Calculated properties

DFT-r2SCAN gives hexagonal Na3Li2Fe3Zr4O15 in P-62m a stabilization energy of the most stable spin configuration found, collinear or not, relative to the trial's own configuration of 14.7 meV per magnetic atom, a stabilisation energy of non-collinear magnetic order at fixed crystal structure of 23.7 meV per magnetic atom, an angle between the closest noncollinear magnetic moments of 120 degrees, an energy gain of noncollinear order over the lowest collinear state of 13.7 meV per magnetic atom, an energy gain of noncoplanar order over the lowest coplanar or collinear state of 0.0 meV per magnetic atom and a stabilization energy of the lowest collinear or noncollinear state relative to the ferromagnet of 345 meV per magnetic atom.